Calculated properties

- Ti2PtCu in P4/mmm: PBEsol ΔEf -0.5 eV atom⁻¹
- Cr6PAs5 in R32: r2SCAN (remark: doubtful: it includes the strain energy of another functional's geometry) ΔEf -0.3 eV atom⁻¹
- TiMoSi2 in Pmm2: r2SCAN ΔEf -0.4 eV atom⁻¹
- LiSbCr4O8 in Imm2: r2SCAN (remark: doubtful: it includes the strain energy of another functional's geometry) ΔEf -2.2 eV atom⁻¹
- Mg2PBr in R-3m: PBE ΔEf -0.9 eV atom⁻¹
- SnHf3O8 in Immm: PBEsol ΔEf -3.2 eV atom⁻¹
- SnPbSeTe in P4/mmm: PBEsol ΔEf -0.4 eV atom⁻¹
- Mg3Zn2S5 in I4/mmm: SevenNet-l3i5 (machine-learned potential) ΔEf -1.0 eV atom⁻¹
- PtRu5 in P-3m1: PBEsol ΔEf 0.1 eV atom⁻¹
- Mo6PtAl in P-4m2: PBEsol ΔEf -0.2 eV atom⁻¹
- Hf2GeSiO8 in I-4: LAK (remark: doubtful: it includes the strain energy of another functional's geometry) ΔEf -3.2 eV atom⁻¹
- rocksalt titanium(III) nitride in Fm-3m: WC ΔEf -1.9 eV atom⁻¹; vs lab value: formation enthalpy = -337.86 kJ/mol, or -1.7508 eV/atom (298 K)
- SnS2 (stannic sulfide) in I-42d: PBE+D3(BJ) ΔEf -0.4 eV atom⁻¹; vs lab value: SnS2 (P-3m1): formation enthalpy = -153.5 kJ/mol (298 K)
- MgP2H8 in P-3m1: r2SCAN+rVV10 (remark: doubtful: it includes the strain energy of another functional's geometry) ΔEf 0.4 eV atom⁻¹
- Cs2RbCoO3 in P213: PBE+U ΔEf -1.5 eV atom⁻¹
- C15 ZrV2: MACE-MPA-0 (machine-learned potential) ΔEf 0.1 eV atom⁻¹